compound, space group, case, lab value, theory, remark, result
TiNiTe2, P3m1, -, -, r2SCAN+rVV10, -, calculated band-gap energy 0.15 eV
Ti4O, Cmce, -, -, DFT (r2SCAN), -, formation enthalpy -1.21 eV atom⁻¹
Cu11Pd3Ni4Co6, I4/mmm, -, -, DFT (r2SCAN), -, mass per unit volume 9.61 g cm⁻³; formation energy with respect to competing phases 29 meV per atom; atomization energy per atom 4.29 eV atom⁻¹; DOS(EF) 0.50 per eV per atom
In2Zn2Se5, C2, -, -, r2SCAN+rVV10, -, formation enthalpy -0.75 eV atom⁻¹
LaBiZnO4, P21/c, -, -, r2SCAN+rVV10, -, total magnetic moment per atom 0.00 μB per atom
NiAsO3, R-3, -, -, r2SCAN+U, -, formation enthalpy -1.12 eV atom⁻¹
SnNa3, Fm-3m, -, -, DFT (r2SCAN), -, total magnetic moment per atom 0.00 μB per atom
Al2O3, Pna21, no spin, "Al2O3 (phase not stated): cohesive energy 6.386 eV per atom (heats of formation); Al2O3 (κ, Pna21): density 3.72 g/cm³", DFT (r2SCAN), -, mass per unit volume 3.77 g cm⁻³; atomization energy per atom 6.42 eV atom⁻¹
CoWBO6, P321, -, -, r2SCAN+U, -, total magnetic moment per atom 0.00 μB per atom
Cu2SiO4, P42/nnm, -, -, a test of r2SCAN+U+rVV10's magnetic order (no splitting calculated), not an altermagnet, mean AM spin splitting at the HSE06 level 0.000 eV
Sr4Ru2WO12, R-3, transition: Néel, -, HSE06 fit to orders, -, Curie-Weiss temperature from HSE06 energy mapping -133 K
Mo7Si3, P1, -, -, DFT (r2SCAN), -, average volume per atom 14.5 Å3/atom